{"compound": "Nb3 Pd4 Si4", "space_group": "Immm", "method": "hybrid DFT (HSE06)", "formation energy [eV per atom]": -0.69}
{"compound": "Ge2 Ni1 Pt1 Sc1", "space_group": "I-4m2", "method": "DFT (PBEsol)", "formation energy [eV per atom]": -0.65}
{"compound": "B3 F1 O9 Sr5", "space_group": "Cm", "method": "DFT (PBEsol)", "formation energy [eV per atom]": -3.02}
{"compound": "Hf1 N1 Nb2", "space_group": "P4/nmm", "method": "PET-OMAD-S (machine-learned potential)", "formation energy [eV per atom]": -0.93}